First-principles data

Formula	Case	Method	Remark	Result
pristine (111) facet of Cu	ordered monolayer of the amine C18H39N (R-NH2 → RNH2*, R = octadecyl)	r2SCAN+rVV10 on rev-vdW-DF2 geometries	not checked against measurements; a small difference, which magnifies errors	energy change per molecule added on taking the packing density from 3.64 to 4.55 per nm² (negative if energy is released) -1.8 eV; energy change per molecule added on taking the packing density from 4.55 to 5.21 per nm² (negative if energy is released) -1.6 eV
clean (0001)-oriented α-Al₂O₃ surface	F atom (bonded to Al of the surface; one of 2 alike) of reacted SiF2 (split into Si (on O) and 2 × F (on Al)), adsorbed at a surface density of 0.73 × 10¹⁴ per cm²	r2SCAN+rVV10	other products may be lower	F–Al(surf) bond length 1.65 Å; height along the surface normal, measured from the adsorbate-free slab's topmost heavy atom 2.2 Å
reaction Ti(CH3C(CH3)O)* → Ti* + CH3C(CH3)O* on Si-terminated C49-TiSi2(021) (axes a < c < b)	-	optB88-vdW//rev-vdW-DF2	the same calculation in rev-vdW-DF2 missed its lab check; the saddle has no imaginary mode on a rigid slab	reaction barrier measured from the adsorbed reactant 1.31 eV
interstitial H near the interface of HfO2/SiO2 on Si(001)	0.2 Å into the amorphous SiO2 from interface 1, the upper (001) face of Si against SiO2, bonded to 2 Si at charge +1, bonded to 1 Si at charge -1, Fermi level at the VBM of Si, against H2 molecules	HISS	one site in one model; its depth differs with its charge; not checked against measurements	E_form(q = +1) 0.23 eV
shorted FeCAP made of (001)-oriented Pca21 Hf₀.₅Zr₀.₅O₂ and Ir(110) electrodes	8 cation planes thick, ordered alloy, fcc Ir strained to fit the film, abrupt single-domain model, polarization counted from cubic fluorite, polarized from bottom to top, with one O vacancy in the outermost layer at the bottom interface, one per 79 Å², neutral cell	r2SCAN+rVV10	not checked against measurements	distance from the vacancy to the nearest Zr atom after relaxation 2.27 Å; distance from the vacancy to the nearest O atom after relaxation 2.44 Å; distance from the vacancy to the nearest Ir atom after relaxation 2.15 Å; distance from the vacancy to the nearest Hf atom after relaxation 2.28 Å
gaseous WO2(NMe2)2⁺	doublet, cation of: bis(dimethylamido)dioxotungsten	ωB97X-D3(BJ)	-	Hirshfeld charge of the tungsten atom 0.85 e; partial charge per O atom (Hirshfeld) -0.31 e; algebraically smallest sum of Hirshfeld atomic charges over one N(CH₃)₂ ligand 0.26 e; max q_Hirshfeld(NMe2 ligand) 0.52 e; Hirshfeld spin population ρ_spin(W) -0.09; spin population (Hirshfeld) of each oxygen atom 0.01
W3 on S-deficient monolayer MoS₂ (freestanding, one S vacancy per 16 top S sites)	minimum-energy piled-up or vertical arrangement	r2SCAN+rVV10	-	r_min(W-W) within the cluster 2.21 Å; min. distance to a surface sulfur atom 2.41 Å; net Bader charge of the cluster 1.05 e; Hirshfeld-partitioned net spin moment on the supported cluster 0.1 μB; metal–support adhesion energy of the whole cluster, with the free cluster held in its adsorbed shape (positive if bound) 6.54 eV
gas-phase protolysis Ru(EtCp)2 + HCOOH → Ru(EtCp)(HCOO) + EtCpH	EtCpH: 1-ethylcyclopentadiene	ωB97X-D3(BJ)	-	length of the newly formed Ru–O bond in the first product 2.17 Å; Mayer bond order of the new Ru-O bond in the first product 0.77; Hirshfeld stockholder charge on the first product's ruthenium atom 0.37 e; H-C distance (new bond, second product) 1.11 Å; Mayer bond order (MBO) of the newly formed H–C bond in the second product 0.92
single Cu atom on free-standing ML 1H-MoSe₂ with a pair of nearest-neighbour vacant Se columns	-	rev-vdW-DF2 on r2SCAN+rVV10 geometries	not checked against measurements; leaving the opening costs more	ΔE‡ for passage through the sheet, relative to the landing site 1.10 eV
adsorbed CH₂C(O)CC(C)O on Mo(321)	-	optB88-vdW//rev-vdW-DF2	the same calculation in rev-vdW-DF2 missed its lab check	ΔEf (vs. CH₄(g), H₂O(g), H₂(g)) 3.48 eV
bare Ru(0001)	reaction HfCl4 → HfCl3* + Cl* at a full inhibitor layer of butanoic acid (bound by nPrCOOH → C4H7O2* + ½ H2; 6.3 per nm²), 1.57 nm² cell	rev-vdW-DF2//r2SCAN+rVV10	not checked against measurements; from a constrained structure, not a true saddle; the inhibitors move aside, over an unknown barrier	transition-state energy referenced to the reactants at infinite separation 2.77 eV; ETS − EIS, with the adsorbed state as initial state (IS) 3.07 eV; inhibitor-induced shift in transition-state energy (inhibited minus uninhibited surface, each at its best site) 5.09 eV
low-density amorphous InGaZnO₄ (4.75 g/cm³)	O atom (bonded to 1 In and 2 Ga; 3.33 Å from the defect) at interstitial H (charge +1; as a hydroxyl; nearest metals Ga at 2.3 Å, Ga at 2.6 Å, In at 2.7 Å, Ga at 2.9 Å and Ga at 3.1 Å)	r²SCAN	not checked against measurements; a learned potential made the glass; includes a lasting rearrangement of the glass; without the cell's charged background, about 0.2 eV higher per unit of positive charge; with the core hole its sign may differ	initial-state O 1s binding energy relative to the average for oxygen in the defect-free film 0.12 eV; ΔEB(O 1s, initial state) with respect to the same site in the defect-free cell 0.37 eV